formula, space group, system, method, remark, result
Mg2YPd4Al, R-3m, "La substituting for Y, 1 in 4", HSE06, -, DOS near E_F (about ±0.4 eV) 0.331 states/eV per atom
AlB2-type ScB2, -, -, HSE06, -, DOS near E_F (about ±0.4 eV) 0.218 states/eV per atom
monoclinic YCaBa2Te4, P2/m, "neutral vacancy on the tellurium sublattice (next to 3 Ba, 2 Ca and 1 Y), 32-atom cell", PBEsol, -, DOS near E_F (about ±0.4 eV) 0.393 states/eV per atom
tetragonal IrSc2O6, P42/mnm, "neutral interstitial fluorine atom, 36-atom cell", PBEsol, -, DOS near E_F (about ±0.4 eV) 0.580 states/eV per atom
monoclinic Sn5Te6, C2/m, -, HSE06, -, DOS near E_F (about ±0.4 eV) 0.451 states/eV per atom
rhombohedral Ti5C4N, R-3m, "boron dopant on a carbon site (site 2 of 2), 1 in 16", r2SCAN, -, DOS near E_F (about ±0.4 eV) 0.189 states/eV per atom
trigonal Mn6CN2, P-31m, "sulfur dopant on a nitrogen site, 1 in 6", HSE06, -, DOS near E_F (about ±0.4 eV) 0.335 states/eV per atom; spin polarisation of the electronic states near the Fermi level -26.71 %; net spin magnetisation per cell 56 Bohr magnetons; highest spin magnetic moment among all atomic sites 3.194 Bohr magnetons
orthorhombic Ru5La2Si4, Fmmm, -, SG4, -, DOS near E_F (about ±0.4 eV) 0.380 states/eV per atom
hexagonal GaAu2Y3Mg3, P-62m, -, HSE06, -, DOS near E_F (about ±0.4 eV) 0.530 states/eV per atom
trigonal Pt8Zr4S12AsSe11, P3m1, -, r2SCAN, -, DOS near E_F (about ±0.4 eV) 0.124 states/eV per atom
tetragonal Pt3RuZr2Si4, P-4m2, -, HSE06, -, DOS near E_F (about ±0.4 eV) 0.260 states/eV per atom
tetragonal Pt4Mo5, I4/mmm, "neutral vacancy on the platinum sublattice, 27-atom cell", r2SCAN, -, DOS near E_F (about ±0.4 eV) 0.828 states/eV per atom
cubic AgNi4Zr, F-43m, -, r2SCAN+rVV10+SOC, -, DOS near E_F (about ±0.4 eV) 0.690 states/eV per atom
orthorhombic Sn3Rh5, Cmmm, "antimony dopant on a tin site (8-fold site), 1 in 12", PBEsol, -, DOS near E_F (about ±0.4 eV) 0.507 states/eV per atom
orthorhombic Sc5Si2Bi, Fmmm, "neutral vacancy on the bismuth sublattice, 32-atom cell", r2SCAN+D3(BJ), -, DOS near E_F (about ±0.4 eV) 1.127 states/eV per atom
triclinic Mo2VS4, P-1, "tantalum dopant on a vanadium site, 1 in 4", PBEsol, "doubtful: the cells may differ in a second way, such as a distortion that only some of them made, so their differences needn't come from the stated change", DOS near E_F (about ±0.4 eV) 0.519 states/eV per atom